Calculated properties

vdW-DF3-opt1 run on Sr2ScPt4Zn3 in #21, Cu_Zn defect (5-fold site), 1 in 9 (remark: doubtful: it includes the strain energy of another functional's geometry) finished: substitution energy = 0.7 eV
r2SCAN+rVV10 run on RbScSe2O6 in #186, Cl_O defect (4-fold site), 1 in 24 (remark: doubtful: it includes the strain energy of another functional's geometry) finished: substitution energy = 1.7 eV
DFT-PBEsol run on La2Pd3ZnGe4 in #21, Sn_Ge defect (site 2 of 3), 1 in 12 finished: substitution energy = 0.3 eV
DFT-HSE06 run on Sc2Cu4Ga3Al in P-4m2, Zn substituting for Cu (site 1 of 3), 1 in 16 finished: substitution energy = -0.1 eV